DFT results

CH3CCH3 adsorbed on N/Ti-terminated TiN(100) | rev-vdW-DF2 | nearest surface N distance from adsorbate C: 1.49 angstrom | nearest surface Ti distance from adsorbate C: 2.20 angstrom | longest carbon-hydrogen bond length in the adsorbate: 1.11 angstrom | C–C bond distance in the adsorbate: 1.53 angstrom